Simulation summary

SevenNet-l3i5 (machine-learned potential) gives a neutral Sr-on-In antisite (site 3 of 4) in SrMg2In9 in P4/mmm (24-atom cell, from the pure elements) a formation energy of -0.89 eV. SG4 predicts that a neutral Ir vacancy (site 3 of 3) in Ca2Ir4ZnP3 in P-4m2 (30-atom cell, from the pure elements) (remark: doubtful: it includes the strain energy of another functional's geometry) has a formation energy of 0.04 eV. HSE06 hybrid DFT predicts that a neutral Ta-on-vanadium antisite defect in TaHfVC₃ in P3m1, No. 156 (24-atom supercell, elemental reference states) (remark: doubtful: it includes the strain energy of another functional's geometry) has a formation energy of -0.56 eV. revTPSS gives a neutral Mn vacancy in NaMnO4 in P21/c (24-atom cell, from the pure elements) (remark: doubtful: it includes the strain energy of another functional's geometry) a formation energy of 5.74 eV. DFT (PBEsol) predicts that a neutral Si vacancy (next to 2 Si and 2 Sn) in SnSi2Ge3 in Pmm2 (24-atom cell, from the pure elements) has a formation energy of 1.97 eV. DFT-LDA predicts that a neutral vacant Se site (site 4 of 7) in Pt₃Sn₂S₃Se₇ in P3m1, No. 156 (45-atom supercell, elemental reference states) (remark: doubtful: it includes the strain energy of another functional's geometry) has a formation energy of 2.35 eV. DFT (PBEsol) gives a neutral N vacancy (site 2 of 8) in Sc3GaAl4N8 in Cm (32-atom cell, from the pure elements) a formation energy of 4.20 eV. r2SCAN meta-GGA gives a neutral Ag-on-Mg antisite in Mg3Y3AuAgCu in P3 (27-atom cell, from the pure elements) a formation energy of 0.02 eV.